As measured, Mo (bcc, Im-3m) at ambient pressure has a melting point of 2625 °C (single crystal). PBEsol gives molybdenum (space group Im-3m) (at a pressure of 9 GPa) a density of states within about 0.2 eV of the Fermi level of 0.613 states/eV per atom, a mean Fermi velocity of 8.282 10⁵ m/s and a melting point of 3080 K.
PBE+D2 gives Pd6GeSi2 (space group P-6) (+3% equibiaxial strain in (0001), other strain components zero) (remark: doubtful: the k-mesh, or the interpolation on it, may be too coarse) a density of states within about 0.2 eV of the Fermi level of 0.240 states/eV per atom.
r2SCAN gives TiCoNi2Al2 (space group Amm2) (-1.6% uniaxial strain parallel to [010]) a density of states within about 0.2 eV of the Fermi level of 0.560 states/eV per atom, an energy relative to the unstrained cell of 2.110 meV/atom and a uniaxial stress, positive in tension of -3.441 GPa.
RPBE gives a freestanding sheet of Cr3S4 (keeping the Cr3Se4 lattice) a density of states within about 0.2 eV of the Fermi level of 0.499 states/eV per atom, a spin polarisation near the Fermi level of 98.84 % and a largest spin moment on one atom of 3.489 μB.
RPBE predicts that MoPt2Ni2Si4 (space group P3m1) (keeping the CoPt2Ni2Si4 lattice) has a density of states within about 0.2 eV of the Fermi level of 0.625 states/eV per atom.
MS2 predicts that SrPb3 (space group Pm-3m) (remark: doubtful) has a density of states within about 0.2 eV of the Fermi level of 0.473 states/eV per atom and a mean Fermi velocity of 4.751 10⁵ m/s.
PBE gives cobalt monosilicide (space group F-43m) a density of states within about 0.2 eV of the Fermi level of 0.515 states/eV per atom, a mean Fermi velocity of 5.639 10⁵ m/s and an energy relative to the P213 structure of 979.1 meV/atom.
MS2 predicts that Pt3PdGe2Si2 (space group Pm) (uniaxial ε_[001] = +1.6%, ε_⊥ = 0) has a density of states within about 0.2 eV of the Fermi level of 0.259 states/eV per atom.
PBEsol predicts that tungsten silicide (space group P6/mmm) has a density of states within about 0.2 eV of the Fermi level of 0.420 states/eV per atom and an energy relative to the MoSi2 type structure of 690.8 meV/atom.
r2SCAN gives Fe6PdNi (space group P4/mmm) (-3% (001) biaxial strain) a density of states within about 0.2 eV of the Fermi level of 0.746 states/eV per atom, a spin polarisation near the Fermi level of -64.98 % and a largest spin moment on one atom of 2.937 μB.
WC predicts that MnCoPt3Ni3 (space group P-4m2) has a density of states within about 0.2 eV of the Fermi level of 1.069 states/eV per atom, a spin polarisation near the Fermi level of -55.24 % and a largest spin moment on one atom of 3.653 μB.
PBE predicts that Cu3Au5 (space group I4/mmm) has a density of states within about 0.2 eV of the Fermi level of 0.285 states/eV per atom.